Computed values

formula & system & functional & remark & Bader charge of the Al atom [e] & total Bader charge of the ligands [e] & outward displacement of the Al atom [Å] & length of the Al atom's shortest bond to the surface [Å] & number of the Al atom's remaining bonds to the surface \\
\hline
amorphous Al2O3 with 7.2 F per nm² & top Al atom (originally bonded to 2 O and 2 F) carrying 3 H (the surface has 3 F fewer), 1.11 nm² cell & r2SCAN+rVV10 & a state may be metastable; one patch of a glass that a learned potential made; the surface is metastable, as it has a lower form & 2.44 & -2.35 & -0.06 & 1.80 & 2 \\